Calculated properties

Compound; Symmetry; Case; Method; Remark; Result
cleavage of the Sn–O bond by H3PO4 in water for the Sn(OH)2F-OSn(OH)3 cluster model of SnO2; -; 3 further explicit waters, etchant at 1 mol/L, a path on which the metal first binds the new group; ωB97M-V/SMD//B3LYP-D4; "this method missed its lab check; no saddle was found, so a constrained structure stands in for it; includes the metal's uptake of water; the metal may hold too few waters; forms with a further bridge, which can be much lower, were left out"; Gibbs energy of the second transition state relative to the separated reactants (Sn-O breaks and H transfer, 25 °C) -75.2 kJ/mol
SiCl4* → SiCl3* + Cl* on Co/Si-terminated CoSi(100) with 6.8 Cl per nm² already adsorbed; -; 1.17 nm² cell; harmonic transition-state theory on optB88-vdW//rev-vdW-DF2; "the same calculation in rev-vdW-DF2 missed its lab check on clean surfaces' barriers; the surface itself rearranges; the layer rearranges into a higher form than its reference, and a lower one may exist; DFT didn't follow the whole path; may be too fast, as any rise to the separated fragments isn't counted"; "log10 of the forward rate constant in s⁻¹ (200 °C) -8.3; log10 of the forward rate constant in s⁻¹ (300 °C) -4.9; log10 of the forward rate constant in s⁻¹ (400 °C) -2.5; log10 of the reaction probability per collision from the gas (300 °C, if the layer doesn't block it) -16.5"
interstitial Mn solute atom in organically modified silicate glass (SiCOH) with two methyl groups to every three Si; -; mean over cells' lowest sites; r²SCAN; "not checked against measurements; the glass is a bond-switching model"; "transition level above valence band (+2/+1) 2.84 eV; transition level above valence band (+1/0) 3.09 eV"
bare Si0.5Ge0.5(100), with buckled dimers (p(2×2)); -; one impact of a neutral 15 eV Ar atom, incident along the normal, aimed at a point 0.1 Å from the highest Si atom, on a line that passes 0.10 Å from Si 0.9 Å below the top and 1.97 Å from Ge 3.1 Å below the top, slab at 0 K; r²SCAN+rVV10 on r²SCAN geometries; "not checked against measurements; not converged with the k-mesh; one trajectory, not a mean"; lasting energy change (of the relaxed slab and whatever left it, at rest, over the untouched slab and the free projectile) 2.02 eV
α-quartz SiO2(0001) with 9.7 geminal silanols per nm² plus 2.8 HCl per nm²; -; one impact of a neutral 25 eV Ar atom, incident along the normal, on a line that passes 1.88 Å from Cl 2.1 Å above the top and 0.48 Å from H 0.6 Å above the top, slab at 0 K, at the moment of the greatest force on the projectile; RPBE on r²SCAN geometries; "not checked against measurements; one trajectory, not a mean"; potential energy (relative to the slab at rest and the projectile far away) 8.40 eV
clean Ta(110); -; O atom (bonded to H and C, and to Ta of the surface) of intact adsorbed acetylacetone (enol), coverage 0.81 per nm²; r²SCAN ΔSCF on r²SCAN+rVV10 geometries; not checked against measurements; "core-level O 1s binding-energy shift (relative to O bonded to H and C in gaseous Hacac, after adding the adsorbate-free surface's work function) -0.17 eV; initial-state part of the O 1s shift (relative to O bonded to H and C in gaseous Hacac, after adding the adsorbate-free surface's work function) 2.34 eV; final-state (screening) part of the O 1s shift (relative to O bonded to H and C in gaseous Hacac, after adding the adsorbate-free surface's work function) -2.51 eV"
non-crystalline InGaZnO4 formed by cooling at 3 kelvin per picosecond; -; "Zn atom (neighbours O at 1.96, 2.02 and 2.03 Å; H at 1.61 Å; nearest metal Zn at 2.65 Å; 1.61 Å from the defect) at an O vacancy with one H 2.1 Å away (charge -1; as H on metal; the missing O was bonded to 2 In, 1 Ga and 1 Zn; the metals nearest to the vacant site are In at 1.3 Å, In at 2.1 Å, Ga at 2.3 Å, Zn at 2.7 Å and Ga at 3.4 Å)"; LAK ΔSCF on r²SCAN geometries; "not checked against measurements; a learned potential made the glass; metals trap two of the electrons, and in HSE06 such forms are almost never as stable as charge +1; without the cell's charged background, about 0.2 eV higher per unit of positive charge"; core-level Zn 2p binding-energy shift (relative to its element's mean in the defect-free film) 0.23 eV
copper; Fm-3m; Sb impurity on the (100) surface, unreconstructed, with the step along [011], on the vicinal (9 -1 1) surface with terraces 11.4 Å wide, one Sb per 7.6 Å of step, with Sb in place of a top-layer Cu atom at the step's foot; GGA-PBEsol; converged only to about 0.04 eV; change in the work function from the clean surface's 0.00 eV
Y2O3 in the amorphous state; -; one triplet O2 molecule, at one cell's bottleneck, centred 1.78 Å from the nearest atom of the undisturbed glass, closest contact O to O 2.12 Å; PBE0-D3(BJ) on r²SCAN+rVV10 geometries; "not checked against measurements; a learned potential made the glass; bonds of the glass change; the search can miss sites where the gas takes an electron or reacts; for the intact gas, which may also react with the glass; the gas reacts beyond the saddle; the gas is partly an ion, which semilocal DFT favours; some of the gas's spin passes to the glass; a lower path may be missing; counted from a lower form of the glass; the top is approximate, as no saddle converged"; barrier to diffusion (highest point of the easiest path through the glass, relative to the lowest site) 2.66 eV
amorphous Ga-Zn mixed oxide with a molar Ga-to-Zn ratio of 1:5; -; "15 O atoms (those within 4 Å of the defect) at an O vacancy with one H 2.4 Å away (charge -1; as H on metal; the missing O was bonded to 4 Zn; the metals nearest to the vacant site are Zn at 1.6 Å, Zn at 1.6 Å, Zn at 1.8 Å, Zn at 2.3 Å and Zn at 3.2 Å)"; r²SCAN; "not checked against measurements; a learned potential made the glass; the structure isn't a minimum in HSE06; it may ionize in a larger cell; metals trap two of the electrons, and in HSE06 such forms are almost never as stable as charge +1; without the cell's charged background, about 0.2 eV higher per unit of positive charge"; mean initial-state O 1s binding-energy shift (relative to the same atoms without the defect) -0.10 eV
molybdenum phosphide; P-6m2; Be dissolved, rich limits set by the pure elements or spontaneous vacancies, ignoring other compounds; RPBE on r²SCAN geometries; the same calculation in r2SCAN missed its lab check; "equilibrium activation energy of diffusion by P vacancies, from its most stable site (Mo-rich) 3.55 eV; equilibrium activation energy of diffusion by P vacancies, from its most stable site (P-rich) 4.95 eV"
amorphous Ga-Zn oxide (Ga:Zn = 1:1); -; "O atom (bonded to 4 Zn; 2.82 Å from the defect) at an O vacancy holding one H (charge -1; as H on metal; the missing O was bonded to 2 Ga and 2 Zn; nearest metals Ga at 1.7 Å, Zn at 2.1 Å, Ga at 2.3 Å, Zn at 2.4 Å and Zn at 2.8 Å)"; r²SCAN; "not checked against measurements; a learned potential made the glass; it may ionize in a larger cell; metals trap two of the electrons; without the cell's charged background, about 0.2 eV higher per unit of positive charge; with the core hole its sign may differ"; "initial-state O 1s binding-energy shift (relative to its element's mean in the defect-free film) -0.26 eV; initial-state O 1s binding-energy shift (relative to the same atom without the defect) 0.06 eV"
gaseous PH2(NHtBu); -; name: (tert-butylamino)phosphine; G0W0@ωB97X-D3(BJ)//ωB97X-D3(BJ); -; "binding energy of occupied level 7 (counted from the highest, with levels of like energy grouped) 13.6 eV; binding energy of occupied level 8 (counted from the highest, with levels of like energy grouped) 14.3 eV; binding energy of occupied level 9 (counted from the highest, with levels of like energy grouped) 14.7 eV; binding energy of occupied level 10 (counted from the highest, with levels of like energy grouped) 15.6 eV; binding energy of occupied level 11 (counted from the highest, with levels of like energy grouped) 16.3 eV; binding energy of occupied level 12 (counted from the highest, with levels of like energy grouped) 18.6 eV"
O vacancy close to the Si(001)/Al2O3 interface; -; 2.8 Å into the amorphous Al2O3 from interface 1, the upper (001) face of Si against Al2O3, total charge 0, reaction: the O vacancy + H2 → 2 H on its cations; HSE06; "one path at one site in one model; not checked against measurements"; "energy of the initial state relative to the neutral site alone and H2 in the gas 0.34 eV; energy of the transition state relative to the neutral site alone and H2 in the gas 1.12 eV; energy of the final state relative to the neutral site alone and H2 in the gas -0.76 eV"
single Zr adatom on the bare anatase TiO2(101) surface; -; -; HSE06//r²SCAN+rVV10; "the same calculation in r2SCAN+rVV10 missed its lab check on barriers; the adatom is metastable, as it's lower once it enters or rearranges the surface; the program warned about an electronic state"; hopping diffusion barrier in the easiest direction 1.568 eV
ordered Ga0.25Al0.75P; P-43m; Cu on the Al site, an ordered alloy, with the pure elements as reservoirs; r²SCAN with HSE06 band edges + a polaron self-interaction correction; not checked against measurements; "formation energy with Fermi level in mid gap 2.63 eV; most stable charge with Fermi level in mid gap -1 e"
bare m-ZrO2(-111) surface; -; reaction Zr* + 4 CH3SH(g) → Zr vacancy holding 4 H + Zr(SCH3)4(g) at a top Zr atom (originally bonded to 6 O), 1.33 nm² cell; ωB97M-V//r²SCAN+rVV10; r2SCAN+rVV10 missed its lab check on which materials etch; overall reaction energy per atom removed 1.51 eV
hydroxylated monoclinic HfO2(-111), with 2.3 terminal OH and 2.3 bridging OH per nm²; -; reaction O-H* + SiH2Me2 → O-SiHMe2* + H2 (first ligand exchange), 1.31 nm² cell; HSE06-D3(BJ)//r²SCAN+rVV10; not checked against measurements; "adsorption energy before reaction (negative if bound) -0.85 eV; reaction energy (from the separated reactants to the separated products, at the best site found) -1.48 eV"
Al(111) with Au in a quarter of its top layer; -; -; r²SCAN+rVV10; the added element's arrangement is assumed; d-band centre of top-layer Au relative to the Fermi level -5.10 eV
wurtzite aluminum nitride; -; complex of Hf on the Al site and Zn on the Al site, charge -1, spin 1/2, about Cs symmetry, nucleus: Zn with 4 N at 2.00 to 2.05 Å, part of the defect, 3.05 Å from the atom with the most spin; PBEsol on HSE06 geometries; -; net spin on the atom (in its Voronoi cell) 0.002 electrons
ditantalum silicide; I4/mcm; -; PBEsol on rescaled r²SCAN geometries; not checked against measurements; bulk ballistic conductance per area at 300 K (along [110]) 0.389 ×10¹⁵ S/m²
Si3N4-on-silicon system with (001) substrate orientation; -; "Si atom (bonded to 1 H at 1.48 Å, 1 N at 1.80 Å and 2 Si at 2.41 to 2.47 Å; bonded to the added H; 0.5 Å into the Si from the interface) at interstitial H (charge -1; 1.0 Å into the Si from the interface) in a stack"; HSE06 ΔSCF; "atoms' shifts narrowly missed their lab check; one small model of the interface; the frozen core made Si's shifts 12% too large in test molecules"; core-level Si 2p binding-energy shift (relative to the mean line inside the Si without the defect) 0.12 eV
arsenic dangling bond backed by two gallium atoms in the vicinity of the interface of Al2O3 with arsenic-terminated GaAs(001); -; 0.7 Å into the GaAs from interface 1, the upper As-terminated (001) face of GaAs against Al2O3, total charge 0, reaction: among the atoms of As• + NH3, a step that breaks As-As, Al-N and N-H and forms As-N, As-H and Al-N; HSE06; "one path at one site in one model; a more direct path may be much lower; the dangling bond's spin starts on another atom; more than one step, with one saddle converged; not checked against measurements"; energy of the transition state relative to the neutral dangling bond alone and NH3 in the gas 2.37 eV
gas-phase protolysis Ti(NH2)CpCl2 + NH3 → Ti(NH2)2CpCl + HCl; -; -; transition-state theory with Eckart tunneling on r²SCAN-D4//ωB97X-D3(BJ); the same calculation in ωB97M-V missed its lab check on rates; "log10 of the rate constant in cm³ molecule⁻¹ s⁻¹ (100 °C, high-pressure limit) -23.0; log10 of the rate constant in cm³ molecule⁻¹ s⁻¹ (200 °C, high-pressure limit) -20.9; log10 of the rate constant in cm³ molecule⁻¹ s⁻¹ (300 °C, high-pressure limit) -19.5; log10 of the rate constant in cm³ molecule⁻¹ s⁻¹ (400 °C, high-pressure limit) -18.5"
amorphous In-Ga mixed oxide with a molar In-to-Ga ratio of 3:1; -; "O atom (bonded to 1 In and 2 Ga; to 2 In and 1 Ga without the defect; 2.46 Å from the defect) at an O vacancy with one H 3.7 Å away (charge -1; as H on metal; the missing O was bonded to 2 In and 1 Ga; the metals nearest to the vacant site are In at 2.0 Å, In at 2.0 Å, In at 3.4 Å, In at 3.4 Å and In at 3.5 Å)"; r²SCAN; "such values missed their lab check; a learned potential made the glass; metals trap two of the electrons, and in HSE06 such forms are almost never as stable as charge +1"; "quadrupole coupling C_Q of ¹⁷O 5.55 MHz; field-gradient asymmetry η 0.29"
amorphous In-Ga-Zn oxide (In:Ga:Zn = 3:2:1); -; "Ga atom (bonded to 4 O; 3.69 Å from the defect) at an O vacancy holding one H (charge -1; as H on metal; the missing O was bonded to 2 In and 2 Ga; nearest metals Ga at 1.6 Å, Ga at 1.7 Å, In at 2.5 Å, In at 2.9 Å and In at 3.5 Å)"; LAK on r²SCAN geometries; "such values missed their lab check; a learned potential made the glass; metals trap two of the electrons, and in HSE06 such forms are almost never as stable as charge +1; includes a lasting rearrangement of the glass"; quadrupole coupling C_Q of ⁷¹Ga 19.1 MHz
Mg diffusion along the coincidence interface between Cu (111) and the N-terminated (0001) face of WC-type TaN; -; matched at 4:3 surface cells, rotated by 30°, TaN strained by -0.6% and -0.6%; r²SCAN; "this method missed its lab check; an idealized interface"; segregation energy from its most stable site in bulk Cu (negative if bound) -1.15 eV
amorphous In-Ga-Zn-O (In:Ga:Zn = 2:1:3); -; "O atom (bonded to 3 In and 1 Zn; 2.85 Å from the defect) at an O vacancy holding one H (charge -1; as H on metal; the missing O was bonded to 2 In and 2 Zn; nearest metals In at 1.4 Å, In at 2.3 Å, Zn at 2.4 Å, Zn at 3.1 Å and Zn at 3.1 Å)"; HSE06 on r²SCAN geometries; "such values missed their lab check; a learned potential made the glass; it may ionize in a larger cell; metals trap two of the electrons, and in HSE06 such forms are almost never as stable as charge +1"; quadrupole coupling C_Q of ¹⁷O 2.74 MHz
an O vacancy near the interface of amorphous Al2O3 on SnO(001); -; 2.6 Å into the amorphous Al2O3 from interface 2, at a site bonded to 3 Al; HSE06+D3(BJ); "one site in one model; one charge is only metastable; a lower structure may be missing; this method missed its lab check; includes rebonding"; mass-weighted displacement ΔQ between the charge states (+2/+1) 9.0 amu^½ Å
molybdenum; Im-3m; Al_Mo–S_Mo defect pair, 108-site supercell; r²SCAN; "not checked against measurements; may not be converged with the k-mesh; only an order of magnitude, with no vibrational entropy"; "log10 of the equilibrium pairing constant (the pairs' concentration over the product of the lone atoms', all per host atom, in dilute solution at 100 °C) 1.0; log10 of the equilibrium pairing constant (the pairs' concentration over the product of the lone atoms', all per host atom, in dilute solution at 400 °C) 0.8"
rutile SnO2; P42/mnm; In on Sn's site, charge +1, spin 1, about C2v symmetry, nucleus: Sn with 6 O at 2.06 to 2.07 Å, 3.73 Å from the atom with the most spin, mean of 2 alike; r²SCAN on HSE06 geometries; -; net spin on the atom (in its Voronoi cell) -0.001 electrons
clean β-Ga2O3(010) surface; -; "O atom (bonded to C, and to Ga of the surface; O-C 1.17 Å, O-surface Ga 2.17 Å) of intact adsorbed Mo(CO)6, coverage 0.73 per nm²"; r²SCAN+rVV10; the surface is metastable, as it has a lower form; height above the adsorbate-free surface's top heavy atom 1.6 Å